LaYO2(O2) in Cm by GW (G0W0@r2SCAN) → calculated minimum vertical gap between the valence and conduction bands 6.28 eV, quasiparticle renormalization factor Z at the VBM 0.77, Z factor at the conduction band edge 0.82, calculated fundamental gap including spin–orbit effects 6.15 eV, calculated SOC-corrected minimum direct gap 6.27 eV
Y4ScSe4 in I4/m by HSE06 → calculated band gap 0.00 eV